Calculated properties

When the (10-10) surface of PdCo2Si6 [P-3m1] (9.8 Å film) is calculated with optB86b-vdW (remark: doubtful), the density of states within about 0.2 eV of the Fermi level is 0.437 states/eV per atom. We ran PBEsol+D3 on a nanosheet of trigonal HgSnSe$_3$ [P3m1] (1 monolayer) and found that its density of states within about 0.2 eV of the Fermi level is 0.364 states/eV per atom. We ran LDA on a nanosheet of monoclinic MoReS$_2$Se$_2$ [P2$_1$/m] (1 monolayer) and found that its density of states within about 0.2 eV of the Fermi level is 0.476 states/eV per atom. When the monoclinic TaNbC$_2$(100) surface [C2/m] (thickness t = 11.1 Å) is calculated with r²SCAN, the density of states within about 0.2 eV of the Fermi level is 0.272 states/eV per atom. When the orthorhombic GaAl$_2$(001) surface [Immm] (thickness t = 17.4 Å) is calculated with GGA-PBE, the density of states within about 0.2 eV of the Fermi level is 0.463 states/eV per atom. We ran LDA on the (11-20) surface of CSi7 [R3m] (5.5 Å film) and found that its density of states within about 0.2 eV of the Fermi level is 0.239 states/eV per atom. We ran SCAN on a (100) film of TaMoGe2Si2 (about 8 Å thick (on the ordered crystal's own axes), with Ti for the outermost Ge) and found that its density of states within about 0.2 eV of the Fermi level is 0.604 states/eV per atom. We ran revPBE on the α-zirconium(0001) surface (thickness t = 12.9 Å) and found that its density of states within about 0.2 eV of the Fermi level is 1.298 states/eV per atom. When the (11-20) surface of NiTeSe [P3m1] (7.4 Å film) is calculated with r2SCAN+rVV10, the density of states within about 0.2 eV of the Fermi level is 0.617 states/eV per atom. We ran GGA-PBEsol on the δ′-niobium(III) nitride(10-10) surface [P6$_3$/mmc] (thickness t = 7.7 Å) and found that its density of states within about 0.2 eV of the Fermi level is 0.477 states/eV per atom. When the tetragonal Zr$_2$CN(110) surface [P4/mmm] (thickness t = 6.9 Å) is calculated with r²SCAN, the density of states within about 0.2 eV of the Fermi level is 0.247 states/eV per atom. When hexagonal LaY$_2$ [P-6m2] is calculated with GGA-PBEsol, the density of states within about 0.2 eV of the Fermi level is 1.820 states/eV per atom. We ran GGA-PBEsol on the (0001) surface of Ag [R-3m] (7.0 Å film) (remark: doubtful) and found that its density of states within about 0.2 eV of the Fermi level is 0.308 states/eV per atom. When the tetragonal LaPd$_2$Sb$_2$(100) surface [P4/nmm] (thickness t = 9.4 Å) is calculated with r2SCAN+rVV10, the density of states within about 0.2 eV of the Fermi level is 0.514 states/eV per atom. We ran GGA-PBEsol on the orthorhombic ZrPtGe$_2$(010) surface [Pmn2$_1$] (thickness t = 12.5 Å) and found that its density of states within about 0.2 eV of the Fermi level is 0.522 states/eV per atom. We ran GGA-PBE on orthorhombic TiPtSiGe [Pmn2$_1$] and found that its density of states within about 0.2 eV of the Fermi level is 0.422 states/eV per atom.